According to DFT-r2SCAN, SrScO(BO3) in Pnma has an elastic constant (C11) of 255 GPa, an elastic constant (C12) of 87.2 GPa, an elastic constant (C13) of 87.3 GPa, an elastic constant (C22) of 173 GPa, an elastic constant (C23) of 54.5 GPa and an elastic constant (C33) of 226 GPa. According to DFT-r2SCAN, Hf4Pd3SrO12 in #204 has an elastic constant (C11) of 382 GPa, an elastic constant (C12) of 134 GPa and an elastic constant (C44) of 86.2 GPa. According to DFT-r2SCAN, In4Y3Ca in #166 has an elastic constant (C11) of 107 GPa, an elastic constant (C12) of 36.5 GPa, an elastic constant (C13) of 22.6 GPa, an elastic constant (C33) of 122 GPa, an elastic constant (C44) of 21.5 GPa and an elastic constant (C14) of -17.8 GPa. At the DFT-r2SCAN level, LaScSi in I4/mmm shows an elastic constant (C11) of 118 GPa, an elastic constant (C12) of 43.6 GPa, an elastic constant (C13) of 34.3 GPa, an elastic constant (C33) of 125 GPa, an elastic constant (C44) of 36.9 GPa and an elastic constant (C66) of 63.9 GPa. At the DFT-r2SCAN level, GdAu2 in I4/mmm shows an elastic constant (C11) of 127 GPa, an elastic constant (C12) of 80.7 GPa, an elastic constant (C13) of 79.7 GPa, an elastic constant (C33) of 197 GPa, an elastic constant (C44) of 24.0 GPa and an elastic constant (C66) of 63.8 GPa. At the DFT-r2SCAN level, SnAgDy in #186 shows an elastic constant (C11) of 149 GPa, an elastic constant (C12) of 71.6 GPa, an elastic constant (C13) of 41.0 GPa, an elastic constant (C33) of 122 GPa and an elastic constant (C44) of 53.7 GPa. According to DFT-r2SCAN, GaPO3Se in P1 has an elastic constant (C11) of 57.7 GPa, an elastic constant (C12) of 10.2 GPa, an elastic constant (C13) of 11.6 GPa, an elastic constant (C22) of 61.3 GPa, an elastic constant (C23) of 18.5 GPa and an elastic constant (C33) of 73.6 GPa. According to DFT-r2SCAN, Ca3MgPd3 in Cmcm has an elastic constant (C44) of 30.4 GPa, an elastic constant (C55) of 24.2 GPa and an elastic constant (C66) of 28.5 GPa. At the DFT-r2SCAN level, Ti3Mn2Ag in P4/mmm shows an elastic constant (C11) of 307 GPa, an elastic constant (C12) of 78.5 GPa, an elastic constant (C13) of 106 GPa, an elastic constant (C33) of 189 GPa, an elastic constant (C44) of 45.7 GPa and an elastic constant (C66) of 48.3 GPa. At the DFT-r2SCAN level, luberoite (Pt5Se4) shows an elastic constant (C46) of 0.3 GPa. At the r2SCAN+rVV10 level, Bi3SnZnLa2 in #115 shows an elastic constant (C11) of 102 GPa, an elastic constant (C12) of 43.2 GPa, an elastic constant (C13) of 40.4 GPa, an elastic constant (C33) of 66.8 GPa, an elastic constant (C44) of 29.5 GPa and an elastic constant (C66) of 50.1 GPa. At the DFT-r2SCAN level, Cs2Li14Pb3O14 in Immm shows an elastic constant (C44) of 43.9 GPa, an elastic constant (C55) of 58.2 GPa and an elastic constant (C66) of 42.3 GPa. According to DFT-r2SCAN, Sn3ZnSr3 in #12 has an elastic constant (C46) of 0.3 GPa. According to DFT-r2SCAN, Pt5ZrP in #123 has an elastic constant (C11) of 298 GPa, an elastic constant (C12) of 213 GPa, an elastic constant (C13) of 175 GPa, an elastic constant (C33) of 344 GPa, an elastic constant (C44) of 51.7 GPa and an elastic constant (C66) of 97.1 GPa. According to DFT-r2SCAN, AuTi3H3 in #223 has an elastic constant (C11) of 300 GPa, an elastic constant (C12) of 76.5 GPa and an elastic constant (C44) of 67.0 GPa. At the DFT-r2SCAN level, In9MgCa2 in #123 shows an elastic constant (C11) of 61.8 GPa, an elastic constant (C12) of 31.0 GPa, an elastic constant (C13) of 34.4 GPa, an elastic constant (C33) of 59.4 GPa, an elastic constant (C44) of 19.7 GPa and an elastic constant (C66) of 20.2 GPa.